| formula | functional | remark | result |
|---|---|---|---|
| tetragonal CaHI(001) on top of tetragonal BaCu2O2(001) | r2SCAN+rVV10 with HSE06 band edges | - | ΔE_v (CaHI relative to BaCu2O2) -2.51 eV; ΔE_c (CaHI relative to BaCu2O2) -1.18 eV |
| pyrite CoS2(100)/tetragonal BaCu2O2(001) | r2SCAN+rVV10 with HSE06 band edges | this method failed a lab check: a barrier's change between two metals on one substrate | n-type Schottky barrier 1.86 eV; p-type Schottky barrier 0.724 eV |
| cubic Mg2Sn(110) on top of trigonal SiO2(01-11) | r2SCAN+rVV10 with HSE06 band edges | - | ΔE_v (Mg2Sn relative to SiO2) 5.38 eV; ΔE_c (Mg2Sn relative to SiO2) -2.45 eV |
| cubic Ir(100)/tetragonal Ba2ZrO4(001) interface | r2SCAN+rVV10 | this method failed a lab check: work of separation | work of separation 1.19 J/m2 |
| rhombohedral RbLaO2(0001) on top of hexagonal MoSe2(0001) | r2SCAN+rVV10 with HSE06 band edges | - | ΔE_v (RbLaO2 relative to MoSe2) 0.395 eV; ΔE_c (RbLaO2 relative to MoSe2) 3.74 eV |
| cubic TiN(100)/rhombohedral KSmS2(10-14) interface | r2SCAN+rVV10 | - | closest atomic contact across the interface 2.71 Å; interface dipole 0.104 eV |
| A15 Cr3Si(110)/orthorhombic MoO3(100) interface | r2SCAN+rVV10 | - | closest atomic contact across the interface 1.79 Å; interface dipole -2.32 eV |
| pyrochlore Ca2Nb2O7 | an optimally tuned hybrid (PBE-based, with a spin-orbit correction) | - | computed direct–fundamental bandgap difference (optimally tuned hybrid functional) 0.00 eV |
| tetragonal MoB(001)/cubic SiGe(110) interface | r2SCAN+rVV10 | this method failed a lab check: work of separation | work of separation 2.59 J/m2 |
| Zr(0001) on top of Li2O(110) | r2SCAN+rVV10 with HSE06 band edges | - | n-type Schottky barrier 2.43 eV |
| trirutile MgSb2O6(100) on top of tetragonal BaTiO3(100), lattice match 2 | r2SCAN+rVV10 with HSE06 band edges | - | ΔE_v (MgSb2O6 relative to BaTiO3) -0.921 eV; ΔE_c (MgSb2O6 relative to BaTiO3) -0.933 eV |
| Pbam Bi2Al4O9(010) on P21/c La2Si2O7(011) | r2SCAN+rVV10 with HSE06 band edges | - | ΔE_v (Bi2Al4O9 relative to La2Si2O7) 0.0789 eV; ΔE_c (Bi2Al4O9 relative to La2Si2O7) -3.01 eV |
| Fm-3m NaBr(100) on P63/mmc WS2(0001) | r2SCAN+rVV10 with HSE06 band edges | - | ΔE_v (NaBr relative to WS2) -1.36 eV; ΔE_c (NaBr relative to WS2) 2.47 eV |
| Fm-3m TaC(100) on P6/mmm YB2(10-11), fit 2 | r2SCAN+rVV10 | - | work of separation 2.35 J/m2; closest atomic contact across the interface 1.64 Å; junction contact potential 0.449 eV |
| P-4m2 Si3Ge(112) [diamond structure (110)] on F-43m GaP(110) | r2SCAN+rVV10 | - | work of separation 2.70 J/m2; closest atomic contact across the interface 2.28 Å; interface dipole 0.162 eV |
| trigonal PtSe2(0001)/monoclinic Ba2ZnO3(001) interface | r2SCAN+rVV10 | this method failed a lab check: work of separation | work of separation 0.445 J/m2 |
| R-3 CaSnO3(01-12) on Pnma SrSnO3(010) | r2SCAN+rVV10 | - | work of separation 2.67 J/m2; closest atomic contact across the interface 2.04 Å; interface dipole -0.703 eV |
| body-centered cubic Na(110)/orthorhombic NiGe(001) interface, lattice match 3 | r2SCAN+rVV10 | - | work of separation 1.37 J/m2; closest atomic contact across the interface 2.81 Å; junction contact potential -1.64 eV |
| R-3m PtCoO2(11-20) on R-3m NaScO2(10-14), fit 4 | r2SCAN+rVV10 | this method failed a lab check: work of separation | work of separation 1.09 J/m2 |
| trigonal SrMg2As2(0001)/hexagonal MoS2(0001) interface, lattice match 2 | r2SCAN+rVV10 | - | work of separation 0.467 J/m2; closest atomic contact across the interface 2.71 Å; interface dipole -0.655 eV |
| P42/mnm MoO2(100) on C2/m Ga2O3(100) | r2SCAN+rVV10 | this method failed a lab check: work of separation | work of separation 0.314 J/m2 |
| Nb(110)–ML SnO interface | r2SCAN+rVV10 with HSE06 band edges | this method failed a lab check: a barrier's change between two contacts, against spectra | n-type Schottky barrier 1.58 eV; p-type Schottky barrier 2.41 eV |
| rhombohedral Al2O3(0001)/hexagonal MoSe2(0001) interface | r2SCAN+rVV10 | - | work of separation 0.410 J/m2; closest atomic contact across the interface 2.82 Å; interface dipole 0.420 eV |
| loellingite FeAs2(010)/cubic Si(110) interface, lattice match 2 | r2SCAN+rVV10 | - | work of separation 2.42 J/m2; closest atomic contact across the interface 2.36 Å; interface dipole -0.253 eV |